Compound	Space group	Case	Method	Result	measured
orthorhombic SnY2	Pnma	-	r2SCAN	Bader partial charge averaged over Y sites 1.14 e; Bader partial charge averaged over Sn sites -2.29 e	-
hexagonal GaCuMn	P6_3/mmc	-	r2SCAN	principal component of the electric field gradient at the manganese site -2.08 ×10²¹ V/m²; (Vxx − Vyy)/Vzz at the Mn site 0.23; Mn quadrupolar coupling constant CQ (absolute value) 16.6 MHz; highest NQR transition frequency for Mn 4.93 MHz; principal component of the electric field gradient at the copper site 3.07 ×10²¹ V/m²; (Vxx − Vyy)/Vzz at the Cu site 0.38	-
monoclinic Cu2Ca3Ge4	C2/m	-	r2SCAN	reflectivity (450 nm) 45 %; reflectivity (550 nm) 42 %; reflectivity (633 nm) 38 %; reflectivity (650 nm) 38 %	-
orthorhombic CuTl2LiSe2	Ibam	-	r2SCAN+rVV10	effective mass of electrons in the layer plane 0.27 mₑ; electron DOS mass mde 0.59 mₑ; effective conduction band density of states (300 K) 1.1e+19 cm^-3; energy separation between the two lowest conduction bands 0.78 eV; effective hole mass 0.61 mₑ; in-plane hole effective mass 0.46 mₑ	-
tetragonal CuTlK2Cl5	P4/mmm	-	r2SCAN+rVV10	net magnetic moment μ 0.06 μB per atom	-
triclinic WHBr6	P-1	-	r2SCAN+U+rVV10	formation energy -0.40 eV per atom	-
monoclinic strontium chromite	P2_1/m	-	HSE06	magnitude of the largest Cr magnetic moment within atomic spheres 1.64 Bohr magnetons	SrCrO3 (tetragonal perovskite, P4/mmm): ordered moment 0.8 μB (for Cr, minority tetragonal phase)
KThO(AsO4)	C2/c	-	r2SCAN	CBM effective mass 0.55 mₑ	-
tetragonal Sn2RuSc	I4/mmm	119Sn Mössbauer spectrum	r2SCAN	mean isomer shift δ with respect to CaSnO3 or SnO2 2.11 mm/s	-
MgHfIr4Zn2	P4/mmm	-	r2SCAN	calculated E_gap with SO coupling 0.00 eV	-
Ni2Pt	P-1	-	r2SCAN	3d orbital population per Ni atom (occupied states) 8.8; Ni 3d-band center vs. EF (occupied states) -2.22 eV; 5d orbital population per Pt atom (occupied states) 9.0; Pt 5d-band center vs. EF (occupied states) -3.93 eV	-
orthorhombic FeCa3Cl8	C222	-	r2SCAN+U+rVV10	volume 27.6 Å3/atom	-